Calculations on P63mc 4H-SiC with 2.78% Ga occupancy of the Si sublattice (1.3×10²¹ cm⁻³) (neutral dopant in a periodic supercell, hexagonal site with 4 C neighbors, undoped r2SCAN lattice parameters, 3m site symmetry, without SOC) with TASK on r²SCAN geometries (remark: not checked against measurements; another form is close in energy, and other methods may prefer it) yield a shift on doping of the lowest level into which the conduction band edge splits of 0.074 eV, a spectral weight of the lowest level into which the conduction band edge splits of 89 %, a shift on doping of the second-lowest level into which the conduction band edge splits of 0.350 eV and a spectral weight of the second-lowest level into which the conduction band edge splits of 9 %.